Computed values

Crystal  Symmetry  Method  Result
Cu4Ga2YZn  No. 166  DFT-r2SCAN  interband ε_2 at 0.5 eV 64; interband ε_2 at 0.75 eV 67; interband ε_2 at 1 eV 42; interband ε_2 at 1.25 eV 32; interband ε_2 at 1.5 eV 23; interband ε_2 at 2 eV 8.7
La2Pd2Zn  P4/mbm  DFT-r2SCAN  DOS at the Fermi level 0.57 per eV per atom
BBiS4Sn  No. 4  r2SCAN+rVV10 shifted to the HSE06 gap  refractive index n for 589 nm light polarised almost normal to the a–b plane 2.99; refractive index for 589 nm light polarised at an angle of 10° to the a-axis 3.09; refractive index for 589 nm light polarised parallel to the b-axis 3.39
(NH4)2Fe3(P2O7)2·2H2O  No. 14  r2SCAN+U+rVV10  formation energy per atom -1.61 eV/atom
CeUO5  C2/c  DFT-r2SCAN  U 5f electron count per atom (filled states) 2.4; occupied U 5f band centre relative to the VBM -1.95 eV; O 2p electron count per atom (filled states) 4.5; occupied O 2p band centre relative to the VBM -2.10 eV
Cl6MnSbTl  No. 149  r2SCAN+U+rVV10  splitting between the top valence band and the next same-spin band 0.15 eV
AlLa2Si3Zn4  No. 115  DFT-r2SCAN  modulus of rigidity (G) 46.7 GPa; elastic modulus (E) 118 GPa; negative ratio of transverse to axial strain 0.27; density ρ 5.73 g cm⁻³; bulk modulus (K) 84.8 GPa; universal elastic anisotropy index 0.32
BaMnSn2Se4  Cmcm  DFT-HSE06  calculated smallest direct band-gap energy E_g,dir 0.93 eV; calculated energy gap including spin-orbit interaction 0.85 eV